ordered AlP<sub>0.2</sub>Sb<sub>0.8</sub> [I-4], neutral point defect V<sub>Sb</sub>, 40-atom cell, from the pure elements
functional: SCAN
remark: doubtful: it includes the strain energy of another functional's geometry
E<sub>form</sub>: 3.68 eV